Simulation summary

## InGaZnO4 quenched into the amorphous state at 270 K ps⁻¹, O atom (neighbours Ga at 1.81 Å (which has 4 O), Ga at 1.88 Å (5 O), Zn at 1.97 Å (5 O)), defect-free, quenched sample 4, 1 eV broadening, energy scale calibrated to ZnO's measured peak
r2SCAN with a full core hole results
remark: not checked against measurements; a learned potential made the glass
cross section at the 1st of 4 maxima in the O K-edge NEXAFS spectrum: 1.35 Mb
cross section at the 2nd of 4 maxima in the O K-edge NEXAFS: 1.27 Mb
O K-edge absorption cross section at the 3rd of 4 peaks: 0.53 Mb
O K-edge absorption cross section at the 4th of 4 peaks: 0.49 Mb